At the r2SCAN meta-GGA level, Fe2 Ni9 Sb1 (#123) shows a mean atoms-in-molecules (AIM) charge on Fe of 0.54 e, a mean atoms-in-molecules (AIM) charge on Ni of -0.15 e and a mean atoms-in-molecules (AIM) charge on Sb of 0.29 e.
According to r2SCAN meta-GGA, Au3 La2 Ni1 Sn4 (#115) has a mean atoms-in-molecules (AIM) charge on La of 1.60 e, a mean atoms-in-molecules (AIM) charge on Ni of -0.44 e, a mean atoms-in-molecules (AIM) charge on Au of -1.16 e and a mean atoms-in-molecules (AIM) charge on Sn of 0.18 e.
According to r2SCAN meta-GGA, Pd1 Rh1 (#166) has a mean atoms-in-molecules (AIM) charge on Rh of 0.05 e and a mean atoms-in-molecules (AIM) charge on Pd of -0.05 e.
According to r2SCAN meta-GGA, Pt1 Ti5 Zn2 (#139) has a mean atoms-in-molecules (AIM) charge on Ti of 0.91 e, a mean atoms-in-molecules (AIM) charge on Pt of -2.60 e and a mean atoms-in-molecules (AIM) charge on Zn of -0.99 e.
At the r2SCAN meta-GGA level, Ca2Ru2O7 (Fd-3m) shows a mean atoms-in-molecules (AIM) charge on Ca of 1.60 e, a mean atoms-in-molecules (AIM) charge on Ru of 2.18 e and a mean atoms-in-molecules (AIM) charge on O of -1.08 e.
According to r2SCAN meta-GGA, InTa2S6 (P-3m1) has a mean atoms-in-molecules (AIM) charge on In of 1.34 e, a mean atoms-in-molecules (AIM) charge on Ta of 2.18 e and a mean atoms-in-molecules (AIM) charge on S of -0.95 e.
According to r2SCAN meta-GGA, calcite-type scandium borate (#167) has a mean atoms-in-molecules (AIM) charge on Sc of 2.19 e, a mean atoms-in-molecules (AIM) charge on B of 2.42 e and a mean atoms-in-molecules (AIM) charge on O of -1.54 e.
According to r2SCAN meta-GGA, In1 La2 Pt1 (#63) has a mean atoms-in-molecules (AIM) charge on La of 1.37 e, a mean atoms-in-molecules (AIM) charge on Pt of -1.80 e and a mean atoms-in-molecules (AIM) charge on In of -0.94 e.